First-principles data

r²SCAN run on MgNb2Si (Pmc21) finished: net spin moment = 0.00 μB per atom
r²SCAN run on AuTi2Mg (P42/mmc) finished: formation energy from the elements = -0.29 eV per atom
r²SCAN+U run on Zn2FeScO5 (P3m1) finished: V/N = 11.6 Å^3/atom
r²SCAN run on Nb2Si (I4/mcm) finished: shear modulus μ = 107 GPa, elastic modulus (E) = 273 GPa
a fit to the RPA's screening (on r²SCAN's bands) run on TaYSrBaO6 (P21) finished: inverse screening length = 1.40 Å⁻¹
r²SCAN+rVV10 run on AlAu6P3 (P21/c) finished: net spin moment = 0.00 μB per atom
r²SCAN+rVV10 run on WBaS4 (I41/a) (remark: the crystal is unstable) finished: −ΔE_rxn for O2 uptake = 6.70 eV per molecule
r²SCAN run on Be4P2S (I-4m2), (116) surface finished: surface energy γ = 0.77 J/m^2
r²SCAN run on Ga2Rh2La (103) surface (P4/nmm) finished: surface energy γ = 1.33 J/m^2
r²SCAN+rVV10 run on Bi2B9S9 (P-3m1) finished: theoretical density = 3.88 g/cm³, signed distance to the hull of all other phases (positive above) = 30 meV/atom, crystal binding energy relative to isolated atoms = 4.89 eV per atom
r²SCAN+U run on MnSeO3 (001) surface (Pnma) finished: IP = 6.01 eV
r²SCAN+rVV10 run on B6C12N7 (R-3c) finished: V/N = 8.8 Å^3/atom